In3AlP2As2 in Cmm2, S substituting for As, 1 in 8 by PET-MAD-S 1.6 (machine-learned potential) -> substitution energy -0.55 eV
SnAg₂Te₃ in Cc, sulfur incorporated on the tellurium sublattice (S_Te) (site 3 of 3), 1/18 substitution by hybrid DFT (HSE06) -> substitution energy -0.10 eV
ordered Cd₀.₅Hg₀.₅Te in Pm, aluminum incorporated on the mercury sublattice (Al_Hg) (site 1 of 3), 1/6 substitution by SevenNet-0+D3(BJ) (machine-learned potential) -> substitution energy -0.55 eV
Sb₂Se₂Te in R-3m, nickel incorporated on the antimony sublattice (Ni_Sb), 1/26 substitution by PET-OMat-S (machine-learned potential) (remark: doubtful: it includes the strain energy of another functional's geometry) -> substitution energy 0.87 eV
FeRuBa₂O₆ in Fm-3m, manganese incorporated on the iron sublattice (Mn_Fe), 1/4 substitution by DFT (r2SCAN) (remark: not the ground state; doubtful: it includes the strain energy of another functional's geometry) -> substitution energy -0.89 eV
PdCaSi in P2₁/c, indium incorporated on the palladium sublattice (In_Pd), 1/8 substitution by hybrid DFT (HSE06) -> substitution energy 1.92 eV
ZnAgAuPt in P4mm, nickel incorporated on the platinum sublattice (Ni_Pt), 1/8 substitution by DFT (LDA) (remark: doubtful: it includes the strain energy of another functional's geometry) -> substitution energy 0.63 eV
Ga₄Cr in R-3m, tungsten incorporated on the chromium sublattice (W_Cr), 1/5 substitution by rMS-RPBEl (remark: doubtful: it includes the strain energy of another functional's geometry) -> substitution energy 0.40 eV
Sc4SeS3 in Pm-3m, Hf substituting for Sc (next to 6 S), 1 in 16 by hybrid DFT (HSE06) (remark: doubtful: it includes the strain energy of another functional's geometry) -> substitution energy 1.51 eV
Fe₁₁Si₅ in Pm-3m, lead incorporated on the iron sublattice (Pb_Fe) (next to 8 Fe), 1/22 substitution by SevenNet-0 (machine-learned potential) -> substitution energy 4.05 eV
Ga₂Mg₆Sr in P4/mmm, aluminum incorporated on the magnesium sublattice (Al_Mg) (site 1 of 3), 1/24 substitution by vdW-DF-cx (remark: doubtful: it includes the strain energy of another functional's geometry) -> substitution energy 0.00 eV
zinc-blende mercury telluride, phosphorus incorporated on the tellurium sublattice (P_Te), 1/16 substitution by DFT-PBEsol -> substitution energy 0.82 eV
Ni₇Ti in Fm-3m, vanadium incorporated on the titanium sublattice, 1/4 substitution by SevenNet-l3i5 (machine-learned potential) -> substitution energy 0.82 eV
TaSrNO₂ in I4cm, barium incorporated on the strontium sublattice (Ba_Sr), 1/8 substitution by DFT-PBEsol -> substitution energy 0.33 eV
Ta2TiSi2C5 in P3m1, N substituting for C (next to 4 Si), 1 in 15 by DFT-PBEsol -> substitution energy -1.35 eV
B20 AlPt, ruthenium incorporated on the platinum sublattice (Ru_Pt), 1/16 substitution by DFT-PBEsol -> substitution energy 1.42 eV